First-principles data

Au₄In₂SnSb (I4/mmm), Ga dopant on a Sn site, 1 out of 4 | SOGGA (remark: doubtful) | density of states within about 0.4 eV of the Fermi energy: 0.380 states/eV per atom
Cr₃PdN (Pm3̄m) | GGA-PBEsol (remark: not the ground state; doubtful) | density of states within about 0.4 eV of the Fermi energy: 1.284 states/eV per atom